First-principles data

RPA on r2SCAN's orbitals run on an extra Mo atom in amorphous TiO2, charge +6, mean over cells (remark: not checked against measurements; a learned potential made the glass; a saddle is unconfirmed; a lower path may be missing; from 1 of 3 cells) finished: ΔEm relative to r2SCAN for migration 10 Å from the lowest site = -0.13 eV